Computed values

[HSE12s] tetragonal SnNiAu2 in P4/mmm: electronic density of states near the Fermi level (within about 0.2 eV) = 0.386 states/eV per atom
[vdW-DF3-opt1] trigonal HgAsP in P3m1: electronic density of states near the Fermi level (within about 0.2 eV) = 0.064 states/eV per atom, arithmetic mean of the Voigt and Reuss shear moduli = 11.27 GPa, Young's modulus E in the Hill approximation = 29.03 GPa, stiffness matrix element C11 = 90.43 GPa, stiffness matrix element C12 = 19.96 GPa, stiffness matrix element C13 = 14.61 GPa
[r²SCAN+rVV10] monoclinic C9H4ClN3S2 in P2_1/c (remark: doubtful: it includes the strain energy of another functional's geometry): formation enthalpy = 0.06 eV atom⁻¹
[HSE06] hexagonal SnIn4C2Se in P-6m2: electronic density of states near the Fermi level (within about 0.2 eV) = 0.120 states/eV per atom
[HSE06] TaNb2CrN4 in R3m: calculated energy band gap = 0.00 eV
[LDA] GaMnIr2 in P4/mmm, spins parallel (remark: doubtful: the average over energy may be far from the value at the Fermi level itself, and can even change the other way): spin polarization near the Fermi level = 62.82 %
[HSE06] hexagonal In3YC3 in P6_3/mmc: formation enthalpy = 0.44 eV atom⁻¹
[PBEsol] cubic strontium stannate in Pm-3m, (111) biaxial strain, ε = -1.5%: electron effective mass = 0.21 m0
[PBE+U] triclinic Co2NiRb4O6 in P-1: a = 5.777 angstrom, lattice parameter b = 5.787 angstrom, c = 8.077 angstrom
[M06-SX] NiAs-type magnesium telluride, (0001) biaxial strain, ε = +4.5%: calculated direct gap Eg,dir = 2.003 eV, hole conductivity effective mass (directional harmonic mean) = 0.285 m0, E_strain = 33.49 meV/atom, direction-averaged in-plane stress σip (positive for tension) = 4.324 GPa [experimental value: unstrained MgTe (zincblende, F-43m): band gap 3.4 eV (direct, low temperature)]
[PBEsol] hexagonal GaMnHfC in P-6m2, spin-paired calculation: atomic volume = 13.1 Å3/atom
[Stillinger-Weber (force field)] rhombohedral Zn3Cd2S2Te3 in R3m, (0001) biaxial strain, ε = +2%: E_strain = 7.294 meV/atom, direction-averaged in-plane stress σip (positive for tension) = 2.080 GPa
[PBEsol] GeSiO4 in C2221, +0.5% biaxial strain in the (010) plane: longest O–X distance (X = first-shell neighbor) = 1.742 angstrom, out-of-plane strain ε⊥ for the (010) orientation = -0.110 %
[r²SCAN0] monoclinic WSrBa2O6 in C2/m, (010) biaxial strain, ε = +2.25%: calculated energy band gap = 5.32 eV
[LDA] monoclinic ZrSnSe2Te2 in Cm, (100) biaxial strain, ε = -1.2%: calculated energy band gap = 0.00 eV
[AM05] hexagonal Pt2Si3 in P6_3/mmc, P = 8 GPa: atomic volume = 15.1 Å3/atom
[HSE06@PBE] W3MoO12 in Pmmm: calculated energy band gap = 1.94 eV
[MACE-MPA-0 (machine-learned potential)] Cu2FeGeSe4 in Pmn21 (remark: not the ground state): softest optical mode frequency at q = 0 (negative if unstable) = 45.47 cm^-1
[SCAN+rVV10] rhombohedral LaFBr2 in R3m: hole conductivity effective mass (directional harmonic mean) = 0.928 m0
[PBEsol+U] tetragonal BiCu2CeO2Se2 in P4mm: atomic volume = 16.8 Å3/atom
[PET-OMAD-S (machine-learned potential)] YTi2S4I in P4/mmm, -3% biaxial strain in the (001) plane: atomic volume = 23.6 Å3/atom
[r²SCAN] trigonal Cu3Lu3SeS5 in P31m: atomic volume = 19.9 Å3/atom
[MEAM (force field)] tetragonal Ni5Mn4 in I4/mmm (remark: not the ground state): stiffness matrix element C44 = 78.32 GPa, Poisson's ratio (Voigt–Reuss–Hill average) = 0.336, vL (polycrystal) = 5.460 km/s, shear sound speed (polycrystalline) = 2.716 km/s, elastic Debye temperature θD = 400.8 K
[SevenNet-l3i5 (machine-learned potential)] tetragonal Ru2Co2GeSi in P4mm (remark: without LO-TO splitting): highest optical phonon frequency at Γ = 500 cm^-1
[HSE12] monoclinic CrIBr2 in C2, ↑↓↑↓ spin stacking of (001) planes: maximum site-projected spin moment = 3.113 μ_B
[PBEsol] tetragonal Fe2CaSi2 in I4/mmm, uniaxial strain ∥ [001]: -1%: E_strain = 0.566 meV/atom, uniaxial normal stress (compression negative) = -0.744 GPa
[HSE03] tetragonal PdIrRu4Ge2 in P-4m2: calculated energy band gap = 0.00 eV
[r²SCAN] tetragonal Ga7N5P2 in I-4m2, +2% uniaxial deformation along [001], cell otherwise fixed: electronic density of states near the Fermi level (within about 0.4 eV) = 0.065 states/eV per atom, E_strain = 3.327 meV/atom, uniaxial normal stress (compression negative) = 4.079 GPa
[HSE06] tetragonal Ga3Al3AgSr in P4mm, (100) biaxial strain, ε = -1.5%: calculated energy band gap = 0.00 eV
[PBEsol] rhombohedral K3TeO3F3 in R3, under biaxial strain of +3% in the (0001) plane, other dimensions fixed (remark: doubtful: two programs disagree under PBEsol): E_strain = 7.065 meV/atom
[HSE06] orthorhombic VZr3O in Cmcm, ferromagnetic: net magnetization = 0.52 μB/atom
[SevenNet-0 (machine-learned potential)] Ca4Hf3RuO12 in P4/mmm: atomic volume = 13.4 Å3/atom